At the harmonic transition-state theory on RPBE//rev-vdW-DF2 level, CO* → C* + O* at the Si-terminated NbSi2(10-12) surface covered beforehand by 13.7 Si per square nanometre (1.53 nm² surface supercell) (remark: the surface itself rearranges; the layer has a lower arrangement that the search missed) shows a log10 of the forward rate constant in s⁻¹ (200 °C) of 4.8, a log10 of the forward rate constant in s⁻¹ (300 °C) of 6.3 and a log10 of the forward rate constant in s⁻¹ (400 °C) of 7.3.
At the harmonic transition-state theory on rev-vdW-DF2 level, the reaction cyclo[CCHCHCH(O)CHCH]* → cyclo[CCCHCH(O)CHCH]* + H* on Ir(100) (remark: this method missed its lab check on barriers) shows a log10 of the forward rate constant in s⁻¹ (200 °C) of 8.5, a log10 of the forward rate constant in s⁻¹ (300 °C) of 9.4, a log10 of the forward rate constant in s⁻¹ (400 °C) of 10.0 and a log10 of the backward rate constant in s⁻¹ (300 °C, per site at unit coverages) of 7.8.
According to harmonic transition-state theory on optB88-vdW//rev-vdW-DF2, the surface reaction IrF6* → IrF5* + F* over IrSi(011), Si-terminated, axes b < a < c, with a preadsorbed Cl density of 7.6 per nm² (1.57 nm² surface supercell) (remark: the same calculation in rev-vdW-DF2 missed its lab check on clean surfaces' barriers; the barrier may be too high, as the path starts above the reactants' lowest state; the layer rearranges into a higher form than its reference, and a lower one may exist; the saddle is mainly another motion than the bond's breaking; may be too fast, as any rise to the separated fragments isn't counted) has a log10 of the forward rate constant in s⁻¹ (200 °C) of 9.5, a log10 of the forward rate constant in s⁻¹ (300 °C) of 10.0 and a log10 of the forward rate constant in s⁻¹ (400 °C) of 10.4.
According to harmonic transition-state theory on rev-vdW-DF2, the reaction AlI3* + CuCl* → AlClI3* + Cu* on Al/Cu-terminated η2-CuAl(001) (axes b < c < a) (remark: this method missed its lab check on barriers; the barrier may be too low, as DFT didn't follow the whole path) has a log10 of the forward rate constant in s⁻¹ (200 °C, per site at unit coverages) of 9.2, a log10 of the forward rate constant in s⁻¹ (300 °C, per site at unit coverages) of 9.8, a log10 of the forward rate constant in s⁻¹ (400 °C, per site at unit coverages) of 10.2 and a log10 of the backward rate constant in s⁻¹ (300 °C, per site at unit coverages) of 11.9.